| Crystal | Symmetry | System | Theory | Remark | γ_surf [J/m^2] |
|---|---|---|---|---|---|
| Nb₂Te₃ | C2/m | (100) slab, 18.6 Å film | optB88-vdW | doubtful: it includes the strain energy of another functional's geometry | 0.14 |
| Cr₃Pd₂ | I4/mmm | (110) slab, 3.9 Å film | MACE-MPA-0 (machine-learned potential) | - | 1.61 |
| NiPRh | P6̄2m | (101̄0) slab, 15.3 Å film | r²SCAN+rVV10 | - | 2.00 |
| AlInNSb | P3m1 | (112̄0) slab, 7.8 Å film | PET-OMAD-S (machine-learned potential) | - | 0.19 |